Calculated properties

formula  symmetry  case  method  theoretical band gap [eV]
MnIrPtAl  F-43m  -  MS0  0.00
Sc<sub>2</sub>SrS<sub>4</sub>  I422  in the unit cell of SrAl<sub>2</sub>S<sub>4</sub>  HSE  2.50
Al<sub>3</sub>P<sub>2</sub>As  P3m1  +2.25% biaxial strain parallel to (0001), zero out-of-plane strain  ωB97X  6.61
LaSc  P4/nmm  -  WC  0.00